With DFT (PBE), we obtain for rhombohedral Cd5STe4 (R3m) (remark: doubtful: it includes the strain energy of another functional's geometry) an enthalpy of formation of -0.45 eV per atom.
Calculations on tetragonal NaInTe2 (I4/mcm) with DFT (PBEsol) yield an enthalpy of formation of -0.56 eV per atom.